Simulation summary

Si₄ONH₁₃ in No. 1 / r²SCAN+D4 / computed min. direct gap: 5.02 eV
barium copper sulfide (BaCu₂S₂) in No. 12 / HSE06 hybrid DFT / computed min. direct gap: 1.84 eV [experimental value: BaCu2S2 (α, Pnma): band gap 2.3 eV]